Calculated properties

According to GGA-PBEsol, Al3GaAs4 [P-43m] (remark: doubtful) has a mean electronic relative permittivity of 10.58.
According to GGA-PBE, Pb8S2Se3Te3 [Pmm2] (+1% uniaxial strain along [001]) has a longest distance from Te to its first shell of neighbours of 3.561 Å and a mean transverse strain of -0.133 %.
According to GGA-PBE, δ-Ni2Al3 [P-3m1, No. 164] has a lowest optical phonon at the zone centre (negative if imaginary) of 194.6 cm⁻¹.
At the GGA-PBE level, the chromium molybdenum oxide CrMoO6 [P4/mmm, No. 123] (at p = 5 GPa) shows a net magnetic moment of 0.0 μB per atom.
At the GGA-PBEsol level, a sheet of AlBSb2 shows an electron affinity of 4.2 eV.
At the GGA-PBE level, ordered Si0.5Sn0.5 [Imm2, No. 44] (remark: without LO-TO splitting) shows a highest zone-center phonon frequency of 417 cm⁻¹.
At the r2SCAN+D3(BJ)-ATM level, gallium nitride (GaN) (+0.75% biaxial strain parallel to (0001)) shows a static dielectric constant of 10. In the lab, unstrained GaN (wurtzite, P63mc) shows a static permittivity of 10 (average).
At the GGA-PBE level, wurtzite cadmium sulfide (remark: doubtful) shows a mean electronic relative permittivity of 6.101 and a long-wavelength refractive index (mean over directions) of 2.470. In the lab, it shows an electronic permittivity of 5.2 (wurtzite, 298 K) and a refractive index of 2.32.
At the PET-OMAD-S (machine-learned potential) level, the Ta-W-Pt compound Ta3W2Pt5 [P4/mmm, No. 123] (-1.5% biaxial strain parallel to (001)) shows a volume of 15 Å³ per atom.
According to PBE+D3(BJ), the zinc tin oxide ZnSn3O4 [P4mm, No. 99] (remark: doubtful: the cell is unstable against strain in DFT) has an elastic constant C11 of 95.76 GPa, an elastic constant C12 of 83.76 GPa, an elastic constant C13 of 14.08 GPa, an elastic constant C33 of 27.55 GPa and an elastic constant C44 of -7.71 GPa.
According to GGA-PBEsol, InPGe [P63/mmc] (on the lattice of InBGe) has a calculated band gap of 0.0 eV.
At the GW (G0W0 from PBE) level, InSbSe2Te [R3m, No. 160] (in the BiSbSe2Te lattice) shows a calculated band gap of 0.7 eV.